Simulation summary

Compound, Symmetry, Theory, Result
lead uranium chloride (PbUCl6), P-31c, r²SCAN+U, mean Bader charge on lead atoms 1.39 e; mean Bader charge on uranium atoms 2.45 e; mean Bader charge on chlorine atoms -0.64 e
IrPt2Zn3, Cmmm, r2SCAN, mean Bader charge on iridium atoms -0.67 e; mean Bader charge on platinum atoms -0.66 e; mean Bader charge on zinc atoms 0.66 e
francium protactinium iodide (Fr2PaI6), Fm-3m, r²SCAN+rVV10, mean Bader charge on francium atoms 0.85 e; mean Bader charge on protactinium atoms 2.09 e; mean Bader charge on iodine atoms -0.63 e
lanthanum manganese nitride (LaMnN2), Pmmn, r2SCAN, mean Bader charge on lanthanum atoms 1.83 e; mean Bader charge on manganese atoms 1.42 e; mean Bader charge on nitrogen atoms -1.62 e
titanium gallium antimonide (Ti5GaSb2), I4/mcm, r2SCAN, mean Bader charge on titanium atoms 0.98 e; mean Bader charge on gallium atoms -1.44 e; mean Bader charge on antimony atoms -1.73 e
TlCeC2O6, C2/c, r²SCAN+U, mean Bader charge on thallium atoms 0.85 e; mean Bader charge on cerium atoms 2.30 e; mean Bader charge on carbon atoms 2.36 e; mean Bader charge on oxygen atoms -1.31 e
Y2Cu2Ag intermetallic, Cmmm, r2SCAN, mean Bader charge on yttrium atoms 1.63 e; mean Bader charge on copper atoms -0.97 e; mean Bader charge on silver atoms -1.31 e
LaCoGa4, Cmcm, r2SCAN, mean Bader charge on lanthanum atoms 1.37 e; mean Bader charge on cobalt atoms -0.65 e; mean Bader charge on gallium atoms -0.18 e
Cr2AsO6, P42/mnm, r²SCAN+U, mean Bader charge on chromium atoms 2.02 e; mean Bader charge on arsenic atoms 2.91 e; mean Bader charge on oxygen atoms -1.16 e
manganese iron nickel nitride (Mn2FeNiN), P4/mmm, r2SCAN, mean Bader charge on manganese atoms 0.81 e; mean Bader charge on iron atoms 0.61 e; mean Bader charge on nickel atoms -0.59 e; mean Bader charge on nitrogen atoms -1.64 e
Ca2Mg, I4/mmm, r2SCAN, mean Bader charge on calcium atoms 1.07 e; mean Bader charge on magnesium atoms -2.15 e
La2Ni2Pd, P4/mbm, r2SCAN, mean Bader charge on lanthanum atoms 1.29 e; mean Bader charge on nickel atoms -0.79 e; mean Bader charge on palladium atoms -1.01 e
La2Bi7O14, P1, r2SCAN, mean Bader charge on lanthanum atoms 2.21 e; mean Bader charge on bismuth atoms 1.88 e; mean Bader charge on oxygen atoms -1.26 e
lithium chromium oxide (Li6Cr2O7), P-1, r²SCAN+U, mean Bader charge on lithium atoms 0.89 e; mean Bader charge on chromium atoms 2.05 e; mean Bader charge on oxygen atoms -1.35 e
Lu2CuS2O14Te2, P-1, r²SCAN+U, mean Bader charge on lutetium atoms 2.32 e; mean Bader charge on copper atoms 1.28 e; mean Bader charge on tellurium atoms 2.43 e; mean Bader charge on sulfur atoms 4.11 e; mean Bader charge on oxygen atoms -1.36 e
Na2Y2O(BO3)2, P21/c, r2SCAN, mean Bader charge on sodium atoms 0.88 e; mean Bader charge on yttrium atoms 2.26 e; mean Bader charge on boron atoms 2.39 e; mean Bader charge on oxygen atoms -1.58 e
cesium protactinium oxide (Cs4PaO5), I4, r²SCAN+rVV10, mean Bader charge on cesium atoms 0.82 e; mean Bader charge on protactinium atoms 2.81 e; mean Bader charge on oxygen atoms -1.22 e
nickel zinc phosphide (NiZnP), F-43m, r2SCAN, mean Bader charge on nickel atoms -0.08 e; mean Bader charge on zinc atoms 0.62 e; mean Bader charge on phosphorus atoms -0.54 e
nickel zinc silicide (Ni4ZnSi), C2/m, r2SCAN, mean Bader charge on nickel atoms -0.22 e; mean Bader charge on zinc atoms 0.30 e; mean Bader charge on silicon atoms 0.59 e
C6H10O3, P-1, r²SCAN+rVV10, mean Bader charge on carbon atoms 0.24 e; mean Bader charge on hydrogen atoms 0.23 e; mean Bader charge on oxygen atoms -1.25 e
Mg5Pd6Pt intermetallic, Immm, r2SCAN, mean Bader charge on magnesium atoms 1.59 e; mean Bader charge on palladium atoms -1.17 e; mean Bader charge on platinum atoms -0.94 e
Ni(ClO4)2 (nickel perchlorate), R-3, r²SCAN+rVV10, mean Bader charge on nickel atoms 1.46 e; mean Bader charge on chlorine atoms 3.34 e; mean Bader charge on oxygen atoms -1.02 e
Ti5InSe2S6, C2/m, r2SCAN, mean Bader charge on indium atoms 0.74 e; mean Bader charge on titanium atoms 1.67 e; mean Bader charge on selenium atoms -0.98 e; mean Bader charge on sulfur atoms -1.19 e
Hf4Ni4Si7, I4/mmm, r2SCAN, mean Bader charge on hafnium atoms 1.42 e; mean Bader charge on nickel atoms -0.59 e; mean Bader charge on silicon atoms -0.47 e
C2H8INS, P21/c, r²SCAN+rVV10, mean Bader charge on carbon atoms 0.10 e; mean Bader charge on hydrogen atoms 0.21 e; mean Bader charge on nitrogen atoms -1.13 e; mean Bader charge on sulfur atoms -0.06 e; mean Bader charge on iodine atoms -0.69 e
NiS2O8, C2/m, r²SCAN+U+rVV10, mean Bader charge on nickel atoms 1.56 e; mean Bader charge on sulfur atoms 4.00 e; mean Bader charge on oxygen atoms -1.19 e
Sc2MgAg2 intermetallic, P4/mbm, r2SCAN, mean Bader charge on scandium atoms 1.51 e; mean Bader charge on magnesium atoms 1.19 e; mean Bader charge on silver atoms -2.10 e
magnesium nickel phosphide (Mg2Ni21P6), Fm-3m, r2SCAN, mean Bader charge on magnesium atoms 1.61 e; mean Bader charge on nickel atoms -0.04 e; mean Bader charge on phosphorus atoms -0.38 e
SrCsPS4, P21/m, r²SCAN+rVV10, mean Bader charge on cesium atoms 0.84 e; mean Bader charge on strontium atoms 1.56 e; mean Bader charge on phosphorus atoms 1.62 e; mean Bader charge on sulfur atoms -1.00 e
Ti3SeCl7, P3, r²SCAN+U+rVV10, mean Bader charge on titanium atoms 1.84 e; mean Bader charge on selenium atoms -0.91 e; mean Bader charge on chlorine atoms -0.66 e
ruthenium palladium copper germanide (RuPdCuGe), F-43m, r2SCAN, mean Bader charge on ruthenium atoms -0.26 e; mean Bader charge on palladium atoms -0.36 e; mean Bader charge on copper atoms 0.23 e; mean Bader charge on germanium atoms 0.39 e
Zn3Ga intermetallic, P21/m, r2SCAN, mean Bader charge on zinc atoms 0.02 e; mean Bader charge on gallium atoms -0.06 e